1. hexagonal Sr(10-10)/cubic InP(111)B stack: r2SCAN+rVV10 shortest distance across 2.96 Å
2. orthorhombic RuP2(010)/SiO2(001) [P41212] stack, fit 2: r2SCAN+rVV10 shortest distance across 1.54 Å
3. α-BiNbO4(110)/monoclinic BiVO4(110) stack: r2SCAN+rVV10 shortest distance across 2.16 Å
4. hexagonal Ti(0001)/hexagonal SrIn2P2(0001) stack: r2SCAN+rVV10 shortest distance across 2.61 Å, interface dipole 0.345 eV
5. hexagonal MnAs(10-11)/ε-GaSe(0001) stack: r2SCAN+rVV10 shortest distance across 2.58 Å, interface dipole -1.30 eV
6. orthorhombic Co2Si(100)/β-Mg2V2O7(001) stack: r2SCAN+rVV10 shortest distance across 1.83 Å, interface dipole -0.471 eV
7. Pm-3m LaPd3(111) on 4H SiC(10-10): r2SCAN+rVV10 shortest distance across 2.17 Å, interface dipole -1.50 eV
8. orthorhombic NiSi(011)/monoclinic V2O5(001) stack: r2SCAN+rVV10 shortest distance across 1.62 Å, interface dipole -2.40 eV
9. fcc Pt(100)/hexagonal CuAlO2(10-10) stack: r2SCAN+rVV10 shortest distance across 2.27 Å, interface dipole 1.21 eV
10. pyrite-type PdAs2(100)/rhombohedral NaLuS2(10-14) stack: r2SCAN+rVV10 shortest distance across 2.38 Å, interface dipole 0.658 eV
11. cubic GeTe(110)/cuprite Cu2O(110) stack: r2SCAN+rVV10 shortest distance across 2.36 Å, interface dipole 0.143 eV
12. R32 Ga7Te10(01-12) on P3121 AlAsO4(01-12): r2SCAN+rVV10 shortest distance across 1.78 Å